crystal  space group  system  method  quadrupole coupling eQVzz/h of ²⁷Al [MHz]  net spin on the atom (in its Voronoi cell) [electrons]
α-Al2O3  R-3c  vacancy of O next to a vacancy of O, charge +1, spin 1/2, about Ci symmetry, nucleus: Al with 4 O at 1.85 to 1.97 Å, 3.27 Å from the atom with the most spin, mean of 2 alike  r2SCAN on HSE06 geometries  8.39  0.086